Computed values

| crystal | system | functional | remark | oxygen-17 quadrupolar coupling C_Q [MHz] | asymmetry parameter of the nuclear quadrupole interaction |
|---|---|---|---|---|---|
| amorphous InGaZnO4 (cooled at 3 K/ps) | O atom (bonded to 1 In, 1 Ga and 1 Zn; to 2 In, 1 Ga and 1 Zn without the defect; 3.17 Å from the defect) at interstitial H (charge +1; as a hydroxyl; nearest metals Zn at 2.4 Å, In at 2.6 Å, In at 2.7 Å, Zn at 2.9 Å and Zn at 3.0 Å) | DFT (r2SCAN) | such values missed their lab check; a learned potential made the glass | 5.26 | 0.28 |